Calculations on orthorhombic YSc2S3 in Immm, #71 with DFT-r2SCAN yield a mean Bader basin volume (Y) of 14.6 Å³, a mean Bader basin volume (Sc) of 11.1 Å³ and a mean Bader basin volume (S) of 25.5 Å³.

With DFT-r2SCAN, we obtain for tetragonal NbNi4Zn5 in P4/mmm, #123 a mean Bader basin volume (Nb) of 15.9 Å³, a mean Bader basin volume (Ni) of 12.2 Å³ and a mean Bader basin volume (Zn) of 11.9 Å³.

Calculations on rhombohedral RaAl2Sb2O7 in R32, #155 with DFT-r2SCAN yield a mean Bader basin volume (Ra) of 30.4 Å³, a mean Bader basin volume (Al) of 3.5 Å³, a mean Bader basin volume (Sb) of 24.2 Å³ and a mean Bader basin volume (O) of 18.2 Å³.

With r2SCAN+rVV10, we obtain for triclinic C20H14S2 in P-1, #2 a mean Bader basin volume (C) of 10.9 Å³, a mean Bader basin volume (H) of 6.5 Å³ and a mean Bader basin volume (S) of 28.4 Å³.

With r2SCAN+rVV10, we obtain for orthorhombic Ba5Cd2Sb5F in Cmcm, #63 a mean Bader basin volume (Ba) of 28.7 Å³, a mean Bader basin volume (Cd) of 25.8 Å³, a mean Bader basin volume (Sb) of 45.6 Å³ and a mean Bader basin volume (F) of 17.0 Å³.

Calculations on tetragonal NpPd2Si2 in I4/mmm, #139 with DFT-r2SCAN yield a mean Bader basin volume (Np) of 20.5 Å³, a mean Bader basin volume (Pd) of 18.1 Å³ and a mean Bader basin volume (Si) of 15.2 Å³.

With r2SCAN+rVV10, we obtain for orthorhombic CsRbAgSb in Ama2, #40 a mean Bader basin volume (Cs) of 40.3 Å³, a mean Bader basin volume (Rb) of 32.1 Å³, a mean Bader basin volume (Ag) of 34.1 Å³ and a mean Bader basin volume (Sb) of 49.6 Å³.

Calculations on monoclinic ordered Sc3GeTe0.5S1.5 in C2/m, #12 with DFT-r2SCAN yield a mean Bader basin volume (Sc) of 11.3 Å³, a mean Bader basin volume (Ge) of 30.1 Å³, a mean Bader basin volume (Te) of 33.8 Å³ and a mean Bader basin volume (S) of 26.7 Å³.

Calculations on trigonal Ge3Te2Se in P3m1, #156 with r2SCAN+rVV10 yield a mean Bader basin volume (Ge) of 20.2 Å³, a mean Bader basin volume (Te) of 32.6 Å³ and a mean Bader basin volume (Se) of 27.8 Å³.

With DFT-r2SCAN, we obtain for YSc2 in Cm a mean Bader basin volume (Y) of 28.5 Å³ and a mean Bader basin volume (Sc) of 26.3 Å³.

With DFT-r2SCAN, we obtain for hexagonal SrMg6In4 in P-6m2, #187 a mean Bader basin volume (Sr) of 23.7 Å³, a mean Bader basin volume (Mg) of 9.2 Å³ and a mean Bader basin volume (In) of 50.0 Å³.

Calculations on LaNiRhSbAs in P4/nmm with DFT-r2SCAN yield a mean Bader basin volume (La) of 21.1 Å³, a mean Bader basin volume (Ni) of 13.6 Å³, a mean Bader basin volume (Rh) of 19.9 Å³, a mean Bader basin volume (Sb) of 22.8 Å³ and a mean Bader basin volume (As) of 19.3 Å³.

Calculations on triclinic Fe3TiO6 in P1, #1 with r2SCAN+U yield a mean Bader basin volume (Fe) of 8.2 Å³, a mean Bader basin volume (Ti) of 6.9 Å³ and a mean Bader basin volume (O) of 12.0 Å³.

With DFT-r2SCAN, we obtain for HfZr2Fe9 in R-3m a mean Bader basin volume (Hf) of 14.9 Å³, a mean Bader basin volume (Zr) of 14.2 Å³ and a mean Bader basin volume (Fe) of 14.1 Å³.

With r2SCAN+rVV10, we obtain for Rb2ZrTe3 in P21/c a mean Bader basin volume (Rb) of 30.5 Å³, a mean Bader basin volume (Zr) of 15.3 Å³ and a mean Bader basin volume (Te) of 50.0 Å³.

With r2SCAN+U, we obtain for CrMoO4F in P4/nmm a mean Bader basin volume (Cr) of 7.6 Å³, a mean Bader basin volume (Mo) of 10.6 Å³, a mean Bader basin volume (O) of 14.8 Å³ and a mean Bader basin volume (F) of 14.3 Å³.

With r2SCAN+rVV10, we obtain for C8H11Cl2NPtSe in P-1 a mean Bader basin volume (N) of 10.8 Å³, a mean Bader basin volume (H) of 5.6 Å³, a mean Bader basin volume (Pt) of 21.2 Å³, a mean Bader basin volume (C) of 10.6 Å³, a mean Bader basin volume (Se) of 22.9 Å³ and a mean Bader basin volume (Cl) of 30.4 Å³.

Calculations on CaPt2Si in Pnma with DFT-r2SCAN yield a mean Bader basin volume (Ca) of 12.2 Å³, a mean Bader basin volume (Pt) of 22.9 Å³ and a mean Bader basin volume (Si) of 12.0 Å³.

With DFT-r2SCAN, we obtain for triclinic CdZn2(PO4)2 in P-1, #2 a mean Bader basin volume (Cd) of 15.7 Å³, a mean Bader basin volume (Zn) of 9.8 Å³, a mean Bader basin volume (P) of 2.8 Å³ and a mean Bader basin volume (O) of 14.0 Å³.

Calculations on tetragonal La7Ni16 in I-42m, #121 with DFT-r2SCAN yield a mean Bader basin volume (La) of 20.3 Å³ and a mean Bader basin volume (Ni) of 14.9 Å³.

With DFT-r2SCAN, we obtain for monoclinic Nb2S3 in P2_1/m, #11 a mean Bader basin volume (Nb) of 13.1 Å³ and a mean Bader basin volume (S) of 21.6 Å³.

Calculations on monoclinic Zr2Ru3Si4 in C2/c, #15 with DFT-r2SCAN yield a mean Bader basin volume (Zr) of 13.5 Å³, a mean Bader basin volume (Ru) of 17.8 Å³ and a mean Bader basin volume (Si) of 13.3 Å³.

Calculations on trigonal AgRhIO6 in P-31c, #163 with DFT-r2SCAN yield a mean Bader basin volume (Ag) of 16.6 Å³, a mean Bader basin volume (Rh) of 11.3 Å³, a mean Bader basin volume (I) of 9.3 Å³ and a mean Bader basin volume (O) of 12.8 Å³.

Calculations on orthorhombic Rh4Pb5 in Fmmm, #69 with DFT-r2SCAN yield a mean Bader basin volume (Rh) of 18.2 Å³ and a mean Bader basin volume (Pb) of 23.6 Å³.